We ran r2SCAN+U on CoCa4O6 (R-3c) and found that its isochoric specific heat at 298 K is 0.695 J/(g K).

When Ag2SnCl6 (R-3) is calculated with r2SCAN+rVV10, the isochoric specific heat at 298 K is 0.388 J/(g K).

We ran r2SCAN meta-GGA on Cs2Sb3O13P3 (P-1) and found that its isochoric specific heat at 298 K is 0.398 J/(g K).

When La2ScCrS6 (P21/c) is calculated with r2SCAN meta-GGA, the isochoric specific heat at 298 K is 0.402 J/(g K).

When YCu3Co4O12 (Im-3) is calculated with r2SCAN+U, the isochoric specific heat at 298 K is 0.495 J/(g K).

When Mg5CuO6 (C2/m) is calculated with r2SCAN meta-GGA, the isochoric specific heat at 298 K is 0.804 J/(g K).

When Ti2MgO4 (Imma) is calculated with r2SCAN+U, the isochoric specific heat at 298 K is 0.718 J/(g K).

We ran r2SCAN+rVV10 on Sc2CaTe4 (P2/m) and found that its isochoric specific heat at 298 K is 0.262 J/(g K).

We ran r2SCAN meta-GGA on monoclinic YLiO2 and found that its isochoric specific heat at 298 K is 0.610 J/(g K).

We ran r2SCAN+U on VMn3O8 (Cmc2_1) and found that its isochoric specific heat at 298 K is 0.609 J/(g K).

We ran r2SCAN meta-GGA on caesium ruthenate (Pnma) and found that its isochoric specific heat at 298 K is 0.341 J/(g K).

We ran r2SCAN meta-GGA on SbO5As (C2/c) and found that its isochoric specific heat at 298 K is 0.444 J/(g K).

We ran r2SCAN+rVV10 on Sr2CaSe3 (Immm) and found that its isochoric specific heat at 298 K is 0.319 J/(g K).

When MnAg2P2S6 (C2/c) is calculated with r2SCAN+rVV10, the isochoric specific heat at 298 K is 0.454 J/(g K).

We ran r2SCAN+U on ScCoSr3O6 (R-3c) and found that its isochoric specific heat at 298 K is 0.475 J/(g K).

We ran r2SCAN+rVV10 on Sn2Zn2Sb3P (C2) and found that its isochoric specific heat at 298 K is 0.247 J/(g K).